Calculated properties

The Mn_Si defect in diamond cubic Si (defect charge -1, total spin 2, approximate point group Cs) was studied in PBEsol on HSE06 geometries (remark: may be spin-contaminated), where its total manganese spin population equals 3.67 electrons and its total silicon spin population equals 0.33 electrons.
Within PBEsol on HSE06 geometries, the Mn_Zn defect in wurtzite ZnO (charge state +2, total spin 3/2, point group approx. Cs) is found to have a total manganese spin population of 2.62 electrons, a total oxygen spin population of 0.30 electrons and a total zinc spin population of 0.07 electrons.